Task: estimate the DFT (r2SCAN) result for tetragonal BiLa2OF [I-4m2].
Answer: volume 23 Å^3/atom

Q: What does DFT (r2SCAN) give for monoclinic AlScO3 [P21/c]?
A: The total magnetic moment per atom is 0.0 μ_B/atom.

Task: estimate the hybrid DFT (HSE06) result for monoclinic Nb3TiHf2O9N3 [P21].
Answer: high-frequency relative permittivity 6.56, lowest optical phonon frequency ω_opt(Γ) 66 cm-1 and top of the phonon spectrum at Γ with the LO–TO correction applied 864 cm-1

Q: What does r2SCAN+rVV10 give for PHF4 [Fmm2]?
A: The shear modulus G is 6 GPa and the Young's modulus is 15 GPa.

Task: estimate the r2SCAN+U result for triclinic BaCuO4 [P-1].
Answer: r2SCAN+U BTE phonon MFP at 50% thermal conductivity accumulation at 300 K 23.7 nm and four-phonon scattering fraction for heat-carrying modes at 300 K from the Boltzmann transport equation with r2SCAN+U 11.3 %

Task: estimate the r2SCAN+U+rVV10 result for rhombohedral ordered W0.5Mo0.5F3 [R-3].
Answer: maximum local magnetic moment 1.73 Bohr magnetons, net magnetization 0.00 T and energy by which FM order is favored over the best competing order -7 meV per magnetic atom

Q: What does DFT (r2SCAN) give for trigonal NiPrSbO6 [P312]?
A: The ρ_calc is 6.02 g/cm3 and the formation energy with respect to competing phases is 0 meV atom⁻¹.

Q: What does r2SCAN+rVV10 give for tetragonal Ca4LiNaSb2O2 [I4/mmm]?
A: The ρ_calc is 3.83 g/cm3, the formation energy with respect to competing phases is 40 meV atom⁻¹ and the cohesive energy of the solid is 4.19 eV per atom.